DFT results

* SrMnCuAs2 in I-4m2: DFT-r2SCAN plasma frequency 3.28 eV, rms Fermi velocity 6.17 ×10⁵ m/s, resistivity times mean free path 28.9 ×10⁻¹⁶ Ω m², lowest plasma frequency 2.97 eV, highest plasma frequency 3.42 eV, resistivity times mean free path along best axis 26.3 ×10⁻¹⁶ Ω m²
* AuCu2Y3 in P4/mmm: DFT-r2SCAN plasma frequency 4.96 eV, rms Fermi velocity 6.13 ×10⁵ m/s, resistivity times mean free path 12.5 ×10⁻¹⁶ Ω m², lowest plasma frequency 4.62 eV, highest plasma frequency 5.13 eV, resistivity times mean free path along best axis 11.5 ×10⁻¹⁶ Ω m²
* AgCaGaSr in F-43m: DFT-r2SCAN plasma frequency 4.84 eV, rms Fermi velocity 5.99 ×10⁵ m/s, resistivity times mean free path 13.2 ×10⁻¹⁶ Ω m²
* Se3SiTe3Y8 in R-3m: r2SCAN+rVV10 plasma frequency 2.34 eV, rms Fermi velocity 3.56 ×10⁵ m/s, resistivity times mean free path 35.2 ×10⁻¹⁶ Ω m², lowest plasma frequency 1.81 eV, highest plasma frequency 2.57 eV, resistivity times mean free path along best axis 29.6 ×10⁻¹⁶ Ω m²
* Au5Ge3Sr4 in Cm: DFT-r2SCAN plasma frequency 2.17 eV, rms Fermi velocity 4.08 ×10⁵ m/s, resistivity times mean free path 49.8 ×10⁻¹⁶ Ω m², lowest plasma frequency 1.15 eV, highest plasma frequency 3.02 eV, resistivity times mean free path along best axis 28.9 ×10⁻¹⁶ Ω m²
* BaLa5Sb6 in C2/m: r2SCAN+rVV10 plasma frequency 2.38 eV, rms Fermi velocity 3.94 ×10⁵ m/s, resistivity times mean free path 38.3 ×10⁻¹⁶ Ω m², lowest plasma frequency 2.36 eV, highest plasma frequency 2.41 eV, resistivity times mean free path along best axis 37.0 ×10⁻¹⁶ Ω m²
* AuLa8Sn2 in C2/m: DFT-r2SCAN plasma frequency 1.95 eV, rms Fermi velocity 2.17 ×10⁵ m/s, resistivity times mean free path 30.2 ×10⁻¹⁶ Ω m², lowest plasma frequency 1.54 eV, highest plasma frequency 2.19 eV, resistivity times mean free path along best axis 25.0 ×10⁻¹⁶ Ω m²
* FeGa2Ti8 in Immm: DFT-r2SCAN plasma frequency 1.91 eV, rms Fermi velocity 1.94 ×10⁵ m/s, resistivity times mean free path 28.4 ×10⁻¹⁶ Ω m², lowest plasma frequency 1.20 eV, highest plasma frequency 2.42 eV, resistivity times mean free path along best axis 18.8 ×10⁻¹⁶ Ω m²
* Ge4IrRh3Sr2 in P-4m2: DFT-r2SCAN plasma frequency 4.01 eV, rms Fermi velocity 6.86 ×10⁵ m/s, resistivity times mean free path 21.9 ×10⁻¹⁶ Ω m², lowest plasma frequency 3.46 eV, highest plasma frequency 4.92 eV, resistivity times mean free path along best axis 17.4 ×10⁻¹⁶ Ω m²
* O4PtRh in I41md: DFT-r2SCAN plasma frequency 2.06 eV, rms Fermi velocity 2.12 ×10⁵ m/s, resistivity times mean free path 26.3 ×10⁻¹⁶ Ω m², lowest plasma frequency 1.97 eV, highest plasma frequency 2.22 eV, resistivity times mean free path along best axis 20.1 ×10⁻¹⁶ Ω m²
* Ga16Ir7Sc6 in Fm-3m: DFT-r2SCAN plasma frequency 2.21 eV, rms Fermi velocity 2.42 ×10⁵ m/s, resistivity times mean free path 26.1 ×10⁻¹⁶ Ω m²
* CaMg2Cu in P4/nmm: DFT-r2SCAN plasma frequency 5.59 eV, rms Fermi velocity 7.22 ×10⁵ m/s, resistivity times mean free path 12.1 ×10⁻¹⁶ Ω m², lowest plasma frequency 5.58 eV, highest plasma frequency 5.60 eV, resistivity times mean free path along best axis 11.9 ×10⁻¹⁶ Ω m²
* La8RuAu2 in C2/m: DFT-r2SCAN plasma frequency 2.35 eV, rms Fermi velocity 2.66 ×10⁵ m/s, resistivity times mean free path 26.0 ×10⁻¹⁶ Ω m², lowest plasma frequency 1.83 eV, highest plasma frequency 2.61 eV, resistivity times mean free path along best axis 20.6 ×10⁻¹⁶ Ω m²
* CaNbPd6 in P4/mmm: DFT-r2SCAN plasma frequency 3.35 eV, rms Fermi velocity 5.85 ×10⁵ m/s, resistivity times mean free path 27.2 ×10⁻¹⁶ Ω m², lowest plasma frequency 2.64 eV, highest plasma frequency 3.65 eV, resistivity times mean free path along best axis 22.0 ×10⁻¹⁶ Ω m²
* Ta2Ni3Ir3 in Pmmm: DFT-r2SCAN plasma frequency 3.44 eV, rms Fermi velocity 3.98 ×10⁵ m/s, resistivity times mean free path 19.7 ×10⁻¹⁶ Ω m², lowest plasma frequency 3.26 eV, highest plasma frequency 3.55 eV, resistivity times mean free path along best axis 18.6 ×10⁻¹⁶ Ω m²
* Ag3Ga3Sr in P21/m: DFT-r2SCAN plasma frequency 4.28 eV, rms Fermi velocity 6.29 ×10⁵ m/s, resistivity times mean free path 18.0 ×10⁻¹⁶ Ω m², lowest plasma frequency 3.48 eV, highest plasma frequency 5.13 eV, resistivity times mean free path along best axis 12.9 ×10⁻¹⁶ Ω m²
* Ir3NiSb12 in R-3: r2SCAN+rVV10 plasma frequency 1.82 eV, rms Fermi velocity 3.40 ×10⁵ m/s, resistivity times mean free path 53.3 ×10⁻¹⁶ Ω m², lowest plasma frequency 1.53 eV, highest plasma frequency 1.96 eV, resistivity times mean free path along best axis 46.8 ×10⁻¹⁶ Ω m²
* Ca4Al2N in I41/amd: DFT-r2SCAN plasma frequency 2.47 eV, rms Fermi velocity 4.61 ×10⁵ m/s, resistivity times mean free path 38.6 ×10⁻¹⁶ Ω m², lowest plasma frequency 1.67 eV, highest plasma frequency 2.78 eV, resistivity times mean free path along best axis 29.4 ×10⁻¹⁶ Ω m²
* CeInIr in P-62m: DFT-r2SCAN plasma frequency 1.86 eV, rms Fermi velocity 1.58 ×10⁵ m/s, resistivity times mean free path 25.8 ×10⁻¹⁶ Ω m², lowest plasma frequency 1.58 eV, highest plasma frequency 2.32 eV, resistivity times mean free path along best axis 19.1 ×10⁻¹⁶ Ω m²
* Ga3NbSc2 in Cmmm: DFT-r2SCAN plasma frequency 3.88 eV, rms Fermi velocity 4.21 ×10⁵ m/s, resistivity times mean free path 15.4 ×10⁻¹⁶ Ω m², lowest plasma frequency 3.01 eV, highest plasma frequency 4.39 eV, resistivity times mean free path along best axis 11.8 ×10⁻¹⁶ Ω m²
* MgZr4Se8 in C2/m: DFT-r2SCAN plasma frequency 2.94 eV, rms Fermi velocity 4.64 ×10⁵ m/s, resistivity times mean free path 27.3 ×10⁻¹⁶ Ω m², lowest plasma frequency 0.84 eV, highest plasma frequency 3.61 eV, resistivity times mean free path along best axis 18.0 ×10⁻¹⁶ Ω m²
* HfVZn4 in F-43m: DFT-r2SCAN plasma frequency 2.76 eV, rms Fermi velocity 3.52 ×10⁵ m/s, resistivity times mean free path 24.6 ×10⁻¹⁶ Ω m², spin polarisation of current -60 %
* CaFe5As3 in P21/m: DFT-r2SCAN plasma frequency 2.04 eV, rms Fermi velocity 2.44 ×10⁵ m/s, resistivity times mean free path 31.6 ×10⁻¹⁶ Ω m², lowest plasma frequency 1.64 eV, highest plasma frequency 2.37 eV, resistivity times mean free path along best axis 23.3 ×10⁻¹⁶ Ω m²
* Al3Fe2 in I4/mmm: DFT-r2SCAN plasma frequency 2.97 eV, rms Fermi velocity 2.80 ×10⁵ m/s, resistivity times mean free path 16.7 ×10⁻¹⁶ Ω m², lowest plasma frequency 1.66 eV, highest plasma frequency 3.44 eV, resistivity times mean free path along best axis 12.7 ×10⁻¹⁶ Ω m²